Simulation summary

formula & system & theory & remark & electric quadrupole interaction constant C_Q(⁶⁷Zn) [MHz] & electric field gradient asymmetry parameter \\
\hline
InGaZnO$_{4}$ (amorphous) & Zn atom (neighbours O at 1.94, 1.94, 1.95 and 1.98 Å; nearest metal Zn at 3.03 Å; 2.07 Å from the defect) at an O vacancy (charge +2; the missing O was bonded to 1 In, 1 Ga and 1 Zn; nearest metals In at 1.7 Å, Zn at 2.1 Å, Zn at 3.0 Å, Ga at 3.1 Å and Ga at 3.4 Å) & HSE06 on r2SCAN geometries & such values missed their lab check; a learned potential made the glass; includes a lasting rearrangement of the glass & -11.6 & 0.62 \\